Calculated properties

r2SCAN+rVV10//rev-vdW-DF2 gives CH3NH adsorbed on Al/Sc-terminated Al3Sc(111) (remark: the same calculation in rev-vdW-DF2 missed its lab check) a formation energy taking CH₄(g), NH₃(g) and H₂(g) as reference states of 0.06 eV.